First-principles data

Sc4Co3Ga [P4/mmm]
functional: PBEsol+DMFT
largest lasting moment of a d shell in the paramagnet: 0.268 μB
largest instantaneous moment of a d shell: 1.431 μB
mass enhancement of the quasiparticles: 1.474

Heusler Au2DyIn(110) slab, film thickness 9.8 Å
functional: DFT-PBEsol
net magnetic moment: 1.17 μB per atom

ordered ZnS0.5Se0.5 [Pm]
functional: DFT-r2SCAN
calculated widest gap near the Fermi level: 2.157 eV
calculated gap between filled and empty levels: 2.157 eV

Mg2Pd3Pt [Cmmm]
functional: r2SCAN+SOC
formation energy: -0.58 eV per atom

Br2ClTl3 [C2/m], I_Cl, substitution level 1/5
functional: DFT-HSE06
calculated widest gap near the Fermi level: 3.017 eV
calculated gap between filled and empty levels: 3.017 eV

ordered Rh7Si0.5Ge0.5 [Fmm2]
functional: AM05
remark: doubtful: it includes the strain energy of another functional's geometry
formation energy: -0.14 eV per atom

MoSi4Ti3 [Pm], Ti_Mo (q = 0), 32-atom simulation cell, with respect to the elemental phases
functional: rSCAN
remark: doubtful: it includes the strain energy of another functional's geometry
formation energy: -1.19 eV

Cr4W [I4/m], H_i (q = 0), supercell of 25 atoms
functional: DFT-PBEsol
density of states within about 0.4 eV of the Fermi level: 0.789 states/eV per atom

AgPd15Sn4 [P4/mmm], Bi_Sn (site 2 of 2), substitution level 1/8
functional: DFT-r2SCAN
lattice constant a: 4.012 Å
lattice constant c: 19.93 Å
mean distance from the doped site to its 12 nearest neighbours: 2.867 Å
change in volume per atom: 0.747 %

Ag5Pt6(100) slab [C2/m], film thickness 7.4 Å
functional: vdW-DF-C09
remark: doubtful: it includes the strain energy of another functional's geometry
surface energy: 2.33 J/m²

Zr5Ti4Ir4 [I4/m], (101) surface, 7.9 Å film
functional: MS1
work function: 3.56 eV

Nb3WMo6 [P21/m], (100) surface, 15.0 Å film
functional: HSE03
work function: 3.55 eV

AlCuLaSi2(100) slab [I-4m2], film thickness 8.1 Å
functional: mBEEF
work function: 3.89 eV

Bi3SbY4 [P2/c], Se_Bi (site 3 of 3), substitution level 1/12
functional: DFT (LDA)
remark: doubtful
density of states within about 0.4 eV of the Fermi level: 0.201 states/eV per atom

La5InSe4 [I4/m]
functional: PET-OMat-S (machine-learned potential)
shear modulus (Hill average): 26.71 GPa
Young's modulus (Hill average): 69.13 GPa
elastic constant C11: 121.1 GPa
elastic constant C12: 32.13 GPa
elastic constant C13: 15.53 GPa
elastic constant C33: 135.3 GPa

2H-S2Ta [P63/mmc], Ge_S, substitution level 1/16
functional: rVV10
density of states within about 0.4 eV of the Fermi level: 0.631 states/eV per atom

Sb2TeZn [R3m], I_Te, substitution level 1/7
functional: r2SCAN+D3(BJ)
calculated gap between filled and empty levels: 0.000 eV

As5Ga7Sb2 [Imm2], Sb_As (q = 0) (site 3 of 3), supercell of 28 atoms
functional: DFT-PBEsol
calculated gap between filled and empty levels: 0.000 eV

ordered NbW0.5Mo0.5 [P4/mmm], Nb_W (q = 0), supercell of 32 atoms
functional: HISS
density of states within about 0.4 eV of the Fermi level: 0.660 states/eV per atom

As4Ga2Sr3 [C2/c], La_Sr (6-fold site), substitution level 1/12
functional: PET-MAD-S 1.6+D3(BJ) (machine-learned potential)
substitution energy: -0.25 eV

In2Pd8Zn, (110) thin film, ~12 Å thick, indexed on the ordered crystal's axes, outermost In replaced by Hg
functional: DFT-HSE06
work function: 4.57 eV

ordered Na0.5Li0.5O(11-20) slab [P63/mmc], film thickness 4.9 Å
functional: HISS
electron affinity: 0.89 eV

CaRuPtSi2 [I-4m2]
functional: optB88-vdW
density of states within about 0.4 eV of the Fermi level: 0.343 states/eV per atom

LiYF4 [I41/a], neutral Li-on-Y antisite, 24-atom cell
functional: r2SCAN+D3(BJ)
net spin moment of the cell: 2 μB
largest spin moment on one atom: 0.524 μB

AuBaO2 [C2/m]
functional: DFT-r2SCAN
formation energy: -1.63 eV per atom

S3Se2TeZr3 [P3m1], P_Se (site 2 of 2), P doping level: 12.5%
functional: r2SCAN+D3(BJ)
density of states within about 0.4 eV of the Fermi level: 0.127 states/eV per atom

As2Hf3Sb2Zr [P3m1], Sb_As (q = 0) (next to 6 Hf), 32-atom simulation cell, with respect to the elemental phases
functional: DFT-r2SCAN
formation energy: 1.63 eV

BiLuO3(11-20) slab [R3c], film thickness 11.8 Å
functional: DFT-HSE06
surface energy: 1.02 J/m²

Ir6MnW [P-6m2]
functional: DFT-PBEsol
remark: not the ground state
volume: 13.9 Å³ per atom

CuPN2 [I-42d], As substituting for P, 1 in 10
functional: DSH
calculated widest gap near the Fermi level: 4.135 eV
calculated gap between filled and empty levels: 4.135 eV

Mo4ReS8Se2 [Cm]
functional: r2SCAN+D3(BJ)
formation energy: -0.88 eV per atom

As3Nb7P5Ta [C2], Nb_As (q = 0) (next to 6 Nb), 32-atom simulation cell, with respect to the elemental phases
functional: SOGGA
remark: doubtful: it includes the strain energy of another functional's geometry
formation energy: 4.30 eV